DFT results

Task: estimate the HSE06 result for CaMgO4 [P21/c].
Answer: lattice constant a 5.109 Å, lattice constant b 5.054 Å, lattice constant c 5.178 Å, density 3.189 g/cm³ and mean distance to the nearest neighbour 1.707 Å

Q: What does HSE06 give for MgLi2Br4 [Cmmm]?
A: The formation energy is -1.71 eV/atom.

Task: estimate the DD-RSH-CAM result for C8H18As2O4 [C2/m].
Answer: calculated band gap 7.85 eV

Task: estimate the vdW-DF3-opt2 result for Nb4Mo2Si3Ge [Amm2].
Answer: density of states within about 0.4 eV of the Fermi level 0.649 states/eV per atom

Task: estimate the MACE-MPA-0 (machine-learned potential) result for AlHf4C2As [P-6m2].
Answer: formation energy -0.86 eV/atom

Task: estimate the r2SCAN result for CdZn2HgTe4 [I-4].
Answer: volume 31.7 Å³/atom

Q: What does GLLB-SC give for carbon diselenide [P4_2/mnm] (at 1 GPa) (remark: doubtful)?
A: The hole mass (harmonic mean over directions) is 0.810 m_e.

Q: What does PBEsol give for Be2GeSiAs4 [P1]?
A: The formation energy is -0.15 eV/atom.

Q: What does r2SCAN give for Mg2SrSb2O8 [R-3] (+1.5% equibiaxial strain in (0001))?
A: The electron effective mass is 0.38 m_e.

Q: What does r2SCAN give for Fe7Mn [I4/mmm] (sheared by +5.4% between the [100] and [001] axes)?
A: The density of states within about 0.2 eV of the Fermi level is 0.400 states/eV per atom, the spin polarisation near the Fermi level is -2.89 % and the largest spin moment on one atom is 2.542 μB.

Q: What does PET-OMat-S (machine-learned potential) give for AgGe2As3 [Cc]?
A: The bulk modulus is 53 GPa.

Q: What does PET-OMat-S (machine-learned potential) give for AlFeNi2C [P4/mmm] (remark: without LO-TO splitting)?
A: The highest zone-center phonon is 667 cm-1.

Task: estimate the MACE-MPA-0 (machine-learned potential) result for Cu8Ni2RuCo [I4/mmm].
Answer: elastic constant C44 95.21 GPa and Poisson's ratio (Hill average) 0.332

Task: estimate the LDA result for AgCo6Ni [P4/mmm].
Answer: density of states within about 0.2 eV of the Fermi level 1.180 states/eV per atom, spin polarisation near the Fermi level -74.40 %, largest spin moment on one atom 1.617 μB, magnetocrystalline anisotropy (positive for an easy axis) -0.031 meV/atom, magnetocrystalline anisotropy per volume (positive for an easy axis) -0.465 MJ/m³ and orbital moment of the most magnetic element 0.082 μB

Q: What does PBEsol give for Al4Ga2P3As3 [Cm]?
A: The formation energy is -0.45 eV/atom.

Task: estimate the vdW-DF-cx result for CoMg2Li9O3 [P-3m1].
Answer: magnetic moment 0.06 μB/atom

Task: estimate the SevenNet-0 (machine-learned potential) result for Al3Ti4 [P6/mmm] (uniaxial strain ∥ [11-20]: -1%).
Answer: volume 16.6 Å³/atom

Task: estimate the HSE06 result for Sr2Pd4As3Pb [P-4m2] (-2.25% equibiaxial strain in (110)).
Answer: density of states within about 0.2 eV of the Fermi level 0.411 states/eV per atom

Q: What does HSE06 give for MgAg2TeSe4 [Imma] (+1% biaxial strain in the (010) plane)?
A: The density of states within about 0.4 eV of the Fermi level is 0.147 states/eV per atom.

Task: estimate the PBEsol result for CsRbNaYCl6 [F-43m] (-1.6% biaxial strain in the (001) plane).
Answer: electron effective mass 1.30 m_e

Q: What does HSE06 give for KNaBa2Br6 [R3]?
A: The volume is 40.3 Å³/atom.

Task: estimate the r2SCAN+SOC result for ZrPb2O2Se2 [I4/mmm] (uniaxial strain ∥ [110]: +3%).
Answer: hole mass (harmonic mean over directions) 0.261 m_e, energy relative to the unstrained cell 11.18 meV/atom and uniaxial stress, positive in tension 5.693 GPa

Q: What does HSE06 give for chalcopyrite zinc silicon arsenide [I-42d] (-3.6% (110) biaxial strain, out-of-plane dimension fixed)?
A: The calculated smallest direct gap is 1.420 eV, the energy relative to the unstrained cell is 36.66 meV/atom and the mean in-plane stress, positive in tension is -7.885 GPa.
Measurements on unstrained ZnSiAs2 (chalcopyrite, I-42d) find a smallest direct gap of 2.13 eV (298 K).

Task: estimate the r2SCAN result for GaCu2Co2Sb [P-6m2].
Answer: density of states within about 0.2 eV of the Fermi level 0.696 states/eV per atom